Calculated properties

Crystal & Space group & Theory & Result \\
\hline
Ba$_{3}$WN$_{3}$ & No. 176 & r²SCAN+rVV10 & Fermi-level density of states 0.14 per eV per atom \\
SrAu$_{11}$Sn & No. 12 & r²SCAN & electronic density of states N(E$_{F}$) with SO coupling 0.28 per eV per atom \\